Computed values

| Crystal | Symmetry | System | Method | Remark | On-site force constant of Ta (softest direction) [eV/Å²] | On-site force constant of Ta (intermediate direction) [eV/Å²] | On-site force constant of Ta (stiffest direction) [eV/Å²] |
|---|---|---|---|---|---|---|---|
| zinc-blende GaAs | F-43m | Ta on Ga's site, charge +1, 1 unpaired electron | r²SCAN | the force constants are rough; sensitive to a small gap between the defect's levels | 15.0 | 16.5 | 16.5 |
| α-Al2O3 | R-3c | Ta on Al's site, neutral, 2 unpaired electrons | r²SCAN | - | 28.5 | 30.8 | 30.8 |